Computed values

compound  symmetry  system  theory  DOS within ~0.4 eV of E$_F$ [states/eV per atom]
TiMoN  I$\bar{4}$m2  (001) biaxial strain, ε$_∥$ = +0.8%  RPBE  0.639
HfTiSi$_2$  P2$_1$/m  aluminum dopant on a silicon site (next to 4 Hf, 2 Si and 3 Ti), 25% Al-doped  LDA  0.456
Au$_3$Cu$_3$Sn$_2$  Amm2  -  r2SCAN  0.266
FeB-type TiSi  -  antimony dopant on a silicon site, 25% Sb-doped  PBE  0.523
Pb$_3$C$_2$Ge  P3m1  neutral germanium vacancy defect, 24-site supercell  rSCAN  0.247
TiTaGe$_2$Si$_2$  C2  -  optB88-vdW  0.333
Hg$_2$STe  R3m  phosphorus dopant on a sulfur site, 1 in every 7 substituted  PBEsol  0.210
GeSi$_4$C$_4$Sn  P3m1  nitrogen dopant on a carbon site (site 1 of 4), 1 in every 12 substituted  PBE  0.190